DFT results

According to r2SCAN+rVV10, a Cl atom (bonded to Cl, and to Al of the surface) of intact adsorbed Cl2 on clean α-Al$_2$O$_3$(0001) surface (coverage 0.73 per nm²) (remark: at best metastable, as a reacted form is lower) has a bonded Cl–Cl distance of 2.07 Å, a r(Cl_ads–Al_surf) of 2.36 Å and a height above the topmost non-hydrogen atom of the adsorbate-free surface of 2.2 Å.